Simulation summary

formula, symmetry, system, theory, density of electronic states g(E) within roughly 0.2 eV on either side of the Fermi level [states/eV per atom]
TiBi4, C2/c, "(001) surface, 4.5 Å film", PBEsol, 0.586